| compound | case | method | remark | result |
|---|---|---|---|---|
| O vacancy in low-density a-InGaZnO4 (density 4.75 g/cm³) | sample #4, 168 atoms | DD-PBE0 | a learned potential made the glass; not checked against measurements; corrected for the glass's own relaxation | long-range migration barrier from the deepest site (charge +2) 1.59 eV |
| CCCCC(a) → CCCC(a) + C(a), NiSi2(111), Si termination | - | optB88-vdW//rev-vdW-DF2 | the same calculation in rev-vdW-DF2 missed its lab check; the surface itself rearranges | activation barrier from the adsorbed reactant 1.75 eV |
| initially bare CoSi2(111), ending in a Si-Co-Si trilayer, after adsorbing 8.2 F per nm² | reaction F(g) → F(surface), 1.10 nm² supercell | r2SCAN+rVV10 | not checked against measurements | mean reaction energy (from zero up to this coverage) -5.31 eV |
| amorphous indium gallium zinc oxide with an atomic ratio of In:Ga:Zn = 2:3:1 | O atom (bonded to 3 In; 3.50 Å from the defect) at an O vacancy (charge 0; the missing O was bonded to 1 In and 3 Ga; nearest metals In at 1.8 Å, Ga at 2.0 Å, Ga at 2.3 Å, Ga at 2.3 Å and Zn at 3.5 Å) | LAK on r2SCAN geometries | such values missed their lab check; a learned potential made the glass; the sign means little, as η is near 1 | quadrupole coupling C_Q of ¹⁷O 4.58 MHz |